First-principles data

According to DFT-r2SCAN, PdLaP [P63/mmc, hexagonal] has a calculated electronic band gap of 0.00 eV.
According to GW (G0W0 from HSE06), Al2GeSe [I-42d] has a calculated electronic band gap of 2.23 eV.
At the DFT-HSE06 level, LaAs5O9 [Cm, monoclinic] shows a calculated electronic band gap of 2.78 eV.
At the DFT-r2SCAN level, Ti3ZnC2 [P63/mmc] shows a calculated electronic band gap of 0.00 eV.